Computed values

crystal, symmetry, functional, 300 K resistivity of 8-nm-wide square nanowires calculated with the r²SCAN functional [μΩ·cm]
tetragonal RuLiAs, P4/nmm, DFT-r2SCAN, 30.9
hexagonal GaInYb, P63mc, DFT-r2SCAN, 49.2
MAX-phase SnHf2N, -, DFT-r2SCAN, 22.2
tetragonal Ni2MgP2, I4/mmm, DFT-r2SCAN, 21.0
tetragonal MoGeSi, P4/nmm, DFT-r2SCAN, 35.7
rhombohedral Ni2Po2Br, R-3m, DFT-r2SCAN, 31.5
LaRu2GeSi, I4mm, DFT-r2SCAN, 21.3
hexagonal BeNbB, P-6m2, DFT-r2SCAN, 54.9
ScHfC2, R-3m, DFT-r2SCAN, 19.7
ScAgH, P4/nmm, DFT-r2SCAN, 19.9
ThRh3B, Pm-3m, DFT-r2SCAN, 97.1
trigonal Al2Ni2Ge, P-3m1, DFT-r2SCAN, 17.4
orthorhombic IrCa4Li3N4, Cmmm, DFT-r2SCAN, 3.6
tetragonal Al2TiGe, I4/mmm, DFT-r2SCAN, 45.1
hexagonal La2SiI, P63/mmc, DFT-r2SCAN, 44.5
orthorhombic Ga2Ti, Cmmm, DFT-r2SCAN, 33.4